Crystal & System & Functional & Remark & Segregation energy from a substitutional site in bulk CuAl2 (negative if bound) (most stable site) [eV] \\
\hline
Cu-site S at the symmetric tilt grain boundary with (112) boundary plane and [1$\bar{1}$0] tilt axis in θ-CuAl$_2$ & 0.83 nm² per solute atom & DFT (PBEsol) & not checked against measurements; the solute relaxes over 1 Å off that site & -1.15 \\